Simulation summary

At the DFT-PBEsol level, Ga2AlP3 (P3m1) (+1.2% uniaxial strain along [1-100]) shows an average lateral strain of -0.286 %. At the PBE+D3(BJ) level, LaOBiS2 (P4/nmm) (+0.75% uniaxial strain along [110]) shows an average lateral strain of -0.187 %. According to DFT-r2SCAN, β-SrSi2 (I41/amd) (+1.2% uniaxial strain along [001]) has an average lateral strain of -0.289 %. According to DFT-PBE, WMoN2 (P-3m1) (-1.5% uniaxial strain along [1-100]) has an average lateral strain of 0.376 %. According to DFT-PBE, TiMoRu2 (P4/mmm) (+1% uniaxial strain along [001]) has an average lateral strain of -0.354 %. According to DFT-PBE, MnFePd3Ni3 (P-4m2) (-0.5% uniaxial strain along [110]) has an average lateral strain of 0.143 %. According to DFT-PBEsol, ScInO3 (R32) (+1% uniaxial strain along [1-100]) has an average lateral strain of -0.353 %. At the DFT-PBEsol level, NbAs (I41md) (+2.4% uniaxial strain along [001]) shows an average lateral strain of -0.662 %. At the DFT-r2SCAN level, ZrSi3O8 (P3) (-0.8% uniaxial strain along [0001]) shows an average lateral strain of 0.188 %. According to PBE+D3(BJ), In8Te3Se3S2 (P3m1) (-2.4% uniaxial strain along [1-100]) has an average lateral strain of 0.628 %. At the rev-vdW-DF2 level, Fe2PCl (P4mm) (-2% uniaxial strain along [110]) shows an average lateral strain of 0.414 %. At the DFT-PBE level, Pb3Sn2Se2Te3 (I4mm) (+1.5% uniaxial strain along [110]) shows an average lateral strain of -0.150 %. At the DFT-PBEsol level, CdSnO3 (R32) (+0.75% uniaxial strain along [1-100]) shows an average lateral strain of -0.288 %. According to DFT (LDA), MgZn3O4 (P3m1) (+0.8% uniaxial strain along [1-100]) has an average lateral strain of -0.302 %. At the DFT-PBEsol level, WMo2 (P-3m1) (-2.4% uniaxial strain along [0001]) shows an average lateral strain of 0.799 %. According to r²SCAN+D3(BJ), W4S3Se5 (P3m1) (+2.25% uniaxial strain along [0001]) has an average lateral strain of -0.071 %.